[PET-OMat-S (machine-learned potential)] LiMn2P2Yb [#164] (remark: not the ground state): formation energy from the elements = -0.79 eV/atom
[HSE06] Au2GeS2Se2Sr [#1]: calculated density = 5.742 g/cm³, average distance from each atom to its closest neighbor = 2.396 Å, length of lattice vector a = 6.434 Å, unit-cell edge length b = 7.589 Å, lattice constant c = 9.205 Å
[r²SCAN] AsCu3S3Se [#8], -2.25% equibiaxial strain in (010), other strain components zero: DOS within ~0.2 eV of EF = 0.074 states/eV per atom, total energy per atom referenced to zero strain = 12.20 meV/atom, average in-plane stress (tensile positive) = -4.588 GPa
[HSEsol] CrTaTi [#74]: DOS within ~0.2 eV of EF = 0.573 states/eV per atom
[rVV10] ZrTi4Se10 [P-3m1], at 1 GPa: theoretical band gap = 0.00 eV
[r²SCAN] ordered Al2Sn0.5Ge0.5Te [#82], uniaxial [110] strain of +2.4%: cell volume per atom = 28.8 Å³ per atom
[rVV10] VOI [P2/c]: bulk modulus B = 45 GPa
[LAK] CrSi [#198], (111)-plane biaxial strain: +3% (remark: doubtful: the average over energy may be far from the value at the Fermi level itself, and can even change the other way): DOS within ~0.2 eV of EF = 0.958 states/eV per atom
[LDA (VWN)] BiInS2 [#166]: theoretical band gap = 0.00 eV
[MACE-MPA-0 (machine-learned potential)] Fe2P2U [#129], (001)-plane biaxial strain: +0.5%: total energy per atom referenced to zero strain = 0.542 meV/atom, average in-plane stress (tensile positive) = 1.260 GPa
[GGA-PBEsol] PdFe2CoNi [P4mm]: calculated density = 9.501 g/cm³, average distance from each atom to its closest neighbor = 2.462 Å, length of lattice vector a = 2.691 Å, lattice constant c = 16.21 Å, average nearest-neighbor distance at the 12-coordinate Pd site = 2.697 Å
[MS2] Ba2MnO6Te [#225]: net magnetic moment μ = 0.50 Bohr magnetons per atom
[BEEF-vdW] As3SbSe2Te4 [#6]: median photon energy of the optical transitions = 1.869 eV
[GGA-PBEsol] Cs2F6LiRh [#164], uniaxial [11-20] strain of +2% (remark: doubtful): average electron effective mass = 7.12 mₑ
[PBEsol+D3] CsBe4As3 [P4/mmm], -3% uniaxial strain along [001] (remark: doubtful): average electron effective mass = 0.33 mₑ
[rSCAN] C12H6N2O2S2 [#14], under 6 GPa: harmonic mean of the directional hole effective masses = 1.578 mₑ
[GGA-PBEsol] AlFe3InSi3 [#2], (001)-plane biaxial strain: +2%: average in-plane stress (tensile positive) = 6.186 GPa
[HSE06] Cl3In, two-dimensional (2D) nanosheet: EA = 3.78 eV
[PET-OMAD-S (machine-learned potential)] Al2As3Ga5Sb4 [#160]: lowest optical phonon frequency at Γ (imaginary shown as negative) = 28.35 1/cm
[DD-RSH-CAM] 2H-Se2W [#194], sheared by +2.25% between the [1-100] and [11-20] axes: theoretical band gap = 1.48 eV; vs measured: unstrained Se2W (layer-type, P63/mmc): band gap 1.2 eV
[GGA-PBEsol] Al2CoNb [#139], NSP calculation: DOS within ~0.4 eV of EF = 1.150 states/eV per atom, total energy with respect to the ferromagnetically initialised solution = 12.14 meV per Co atom
[GGA-PBEsol] Ba3NiO4 [#167], uniaxial [0001] strain of +1%: net magnetic moment μ = 0.25 Bohr magnetons per atom
[PBEsol+DMFT] CuGe2Ir4Mn [#123] (remark: not the ground state): theoretical band gap = 0.00 eV
[r²SCAN] AgHfZr [#129]: DOS within ~0.2 eV of EF = 0.478 states/eV per atom, Voigt–Reuss–Hill shear modulus = 47.79 GPa, Young's modulus E in the Hill approximation = 125.9 GPa, C11 = 178.1 GPa, C12 = 66.81 GPa, C13 = 98.51 GPa